DFT results

Task: estimate the a mean-field microkinetic model on rev-vdW-DF2 (worse than guessing on published processes) result for thermal (plasma-free) ALD of Ru on Ru(0001), RuH2(PF3)4 + O3 chemistry (doses: 10 Pa for 2 s then 100 Pa for 10 s, with 5 s purges) (remark: this model missed its lab check; unlimited, CVD-like growth from an endless supply of gas, with solid RuO2 favoured; not yet steady).
Answer: net growth per cycle (GPC) of Ru at 100 °C 0.16 atoms/nm² and net growth per cycle (GPC) of Ru at 200 °C 0.26 atoms/nm²

Q: What does a mean-field microkinetic model on RPBE//rev-vdW-DF2 (worse than guessing on published processes) give for thermal ALD of RuSi on Ru/Si-terminated CsCl-type RuSi(110) from Ru(chd)(CO)3, then SiCl4, then H2 (doses: 10 Pa for 2 s then 100 Pa for 10 s then 100 Pa for 10 s, with 5 s purges, chd: 1,3-cyclohexadiene) (remark: this model missed its lab check; growth from the precursor alone may be false; the model has no sink for the precursor's carbon, so any that stays limits growth; some by-products' volatility is assumed; no growth of RuSi; that may be false, as this functional puts deposition too far uphill)?
A: The net growth per cycle (GPC) of Ru at 100 °C is 0.00 atoms/nm², the net growth per cycle (GPC) of Si at 100 °C is 0.00 atoms/nm², the net growth per cycle (GPC) of Ru at 200 °C is 0.00 atoms/nm², the net growth per cycle (GPC) of Si at 200 °C is 0.00 atoms/nm², the net growth per cycle (GPC) of Ru at 300 °C is 0.00 atoms/nm² and the net growth per cycle (GPC) of Si at 300 °C is 0.00 atoms/nm².